Calculated properties

Q: What does r2SCAN+rVV10 give for the ligand transfer F* + Zn(CH3)2 → CH3* + ZnF(CH3), which hands CH3 to a top Si atom (originally bonded to 3 O and 1 F) on amorphous SiO₂ with 4.1 F/nm² (1.45 nm² supercell) (remark: one patch of a glass that a learned potential made; the surface is metastable, as it has a lower form)?
A: The Bader charge on the reacting Si atom in the transition state is 3.31 e, the Bader charge on the reacting F atom in the transition state is -0.86 e, the Bader charge on the reacting Zn atom in the transition state is 1.01 e and the Bader charge on the reacting C atom in the transition state is -0.67 e.